Calculated properties

We ran PBEsol on r2SCAN+rVV10 geometries on a ferroelectric o-phase (Pca21) Hf₀.₅Zr₀.₅O₂ (001) layer between two grounded W (110) contacts (8 cation planes thick, ordered alloy, bcc W strained to fit the film, abrupt single-domain model, polarization counted from cubic fluorite, with Hf in place of all the outermost cations at its top interface, at the bottom electrode) (remark: the same calculation in r2SCAN+rVV10 missed its lab check; includes any change in the interface's bonding) and found that its change in the electron barrier on polarization switching (pointing away from the electrode minus toward it) is -0.49 eV.
When the TiN/o-ZrO₂/TiN stack in short circuit ((001)-oriented Pca2_1 film, Ti-terminated (111) electrodes) (8 cation planes thick, rock-salt TiN strained to fit the film, abrupt single-domain model, polarization counted from cubic fluorite, with 1/2 F added for each outermost cation at its top interface, at the bottom electrode) is calculated with RPBE on r2SCAN+rVV10 geometries (remark: the same calculation in r2SCAN+rVV10 missed its lab check; a band edge is near the Fermi level in r2SCAN+rVV10, so carriers may spill into the film; electrons in the film probably pin an interface's barrier; includes any change in the interface's bonding), the change in the electron barrier on polarization switching (pointing away from the electrode minus toward it) is 0.53 eV.
We ran TASK on r2SCAN+rVV10 geometries on a ferroelectric o-phase (Pca21) HfO₂ (001) layer between two grounded W (110) contacts (8 cation planes thick, bcc W strained to fit the film, abrupt single-domain model, polarization counted from cubic fluorite, with 1/2 O removed and 1/2 N added for each outermost cation at its top interface, at the bottom electrode) (remark: the same calculation in r2SCAN+rVV10 missed its lab check; includes any change in the interface's bonding) and found that its change in the electron barrier on polarization switching (pointing away from the electrode minus toward it) is -0.69 eV.